Formula  Method  Remark  Result
single silicon solute atom on a substitutional site 1.8 Å below the (100) surface of iridium  r²SCAN+rVV10 on rescaled rev-vdW-DF2 geometries  the same calculation in rev-vdW-DF2 missed its lab check on pure metals; the real surface reconstructs, unlike this one  reaction energy ΔE for host + Si(s) → Si-substituted host + Ir(s) -0.58 eV; ΔE_seg (this site minus the equivalent site at 3.8 Å depth) -0.34 eV
stepped Rh(211) with one top-plane Rh atom replaced by Hf  BEEF-vdW on rescaled rev-vdW-DF2 geometries  the same calculation in rev-vdW-DF2 missed its lab check on pure metals  reaction energy ΔE for host + Hf(s) → Hf-substituted host + Rh(s) -2.30 eV; ΔE_seg (this site minus the equivalent site at 4.5 Å depth) 0.00 eV
P substituting for one Si atom in the top layer of the Co/Si-terminated CoSi2(110) surface  r²SCAN+rVV10 on rescaled rev-vdW-DF2 geometries  the same calculation in rev-vdW-DF2 missed its lab check on pure metals  energy change on replacing one silicon atom with phosphorus drawn from gaseous PH3 less 3/2 H2, the removed atom going to solid silicon -0.63 eV; ΔE_seg (this site minus the equivalent site at 3.8 Å depth) -0.52 eV
substitutional Ta at a top-layer Al site of the Al-terminated Al3Ti(110) surface  r²SCAN+rVV10 on rescaled rev-vdW-DF2 geometries  the same calculation in rev-vdW-DF2 missed its lab check on pure metals  reaction energy ΔE for host + Ta(s) → Ta-substituted host + Al(s) 2.19 eV; ΔE_seg (this site minus the equivalent site at 5.4 Å depth) 0.86 eV